When F on O's site in amorphous In-Ga-Zn oxide (In:Ga:Zn = 1:3:2) (at an O site originally bonded to Ga at 1.85 Å, Ga at 1.87 Å, Ga at 1.89 Å) is calculated with DD-PBE0 (remark: a learned potential made the glass; not checked against measurements; one site in one model), the Fermi level, counted upwards from the conduction band minimum, at which the ion takes two electrons and parts into a neutral O vacancy and a distant ion (charge +1) is -0.30 eV.

We ran DD-PBE0 on Cl on O's site in amorphous In-Zn oxide (In:Zn = 1:2) (at an O site originally bonded to Zn at 1.95 Å, Zn at 2.03 Å, In at 2.12 Å, In at 2.51 Å) (remark: a learned potential made the glass; not checked against measurements; one site in one model) and found that its Fermi level, counted upwards from the conduction band minimum, at which the ion takes two electrons and parts into a neutral O vacancy and a distant ion (charge +1) is 0.53 eV.

When F on O's site in amorphous In-Ga-Zn oxide (In:Ga:Zn = 3:1:2) (at an O site originally bonded to In at 2.07 Å, In at 2.13 Å, In at 2.15 Å) is calculated with HSE06 (relaxed in HSE06) (remark: a learned potential made the glass; not checked against measurements; one site in one model; includes a lasting rearrangement of the glass), the Fermi level, counted upwards from the conduction band minimum, at which the ion takes two electrons and parts into a neutral O vacancy and a distant ion (charge +1) is 0.92 eV.

We ran HISS on Cl_O in amorphous In-Ga-Zn-O (In:Ga:Zn = 2:3:1) (site-averaged) (remark: a learned potential made the glass; not checked against measurements; the sites that gave a value needn't be typical) and found that its Fermi level, counted upwards from the conduction band minimum, at which the ion takes two electrons and parts into a neutral O vacancy and a distant ion (charge +1) is -0.07 eV.

When Cl_O in amorphous In-Ga-Zn-O (In:Ga:Zn = 1:1:4) (oxygen position formerly bound to one gallium (1.82 Å) and two zinc atoms (1.90, 1.94 Å)) is calculated with HSE06 (remark: a learned potential made the glass; not checked against measurements; one site in one model), the Fermi level, counted upwards from the conduction band minimum, at which the ion takes two electrons and parts into a neutral O vacancy and a distant ion (charge +1) is 0.55 eV.

We ran HSE06 on chlorine incorporated in place of oxygen in an amorphous In-Ga-O network (In-to-Ga ratio of 1 to 5) (at an O site with original bond lengths of 1.91, 2.06 and 2.07 Å (Ga–O) and 2.33 Å (In–O)) (remark: a learned potential made the glass; not checked against measurements; one site in one model; includes a lasting rearrangement of the glass) and found that its Fermi level, counted upwards from the conduction band minimum, at which the ion takes two electrons and parts into a neutral O vacancy and a distant ion (charge +1) is 0.57 eV.

When chlorine incorporated in place of oxygen in an amorphous In-Ga-O network (In-to-Ga ratio of 1 to 1) (first shell of the O site before the defect is introduced: Ga at 2.02 Å, In at 2.09, 2.17 and 2.33 Å) is calculated with HISS (remark: a learned potential made the glass; not checked against measurements; one site in one model), the Fermi level, counted upwards from the conduction band minimum, at which the ion takes two electrons and parts into a neutral O vacancy and a distant ion (charge +1) is -0.26 eV.

We ran HSE06 on F_O in a-InGaZnO₄ (threefold O site in the pristine host, with Ga at 1.81 Å, Zn at 2.00 Å and In at 2.10 Å) (remark: a learned potential made the glass; not checked against measurements; one site in one model) and found that its Fermi level, counted upwards from the conduction band minimum, at which the ion takes two electrons and parts into a neutral O vacancy and a distant ion (charge +1) is 0.35 eV.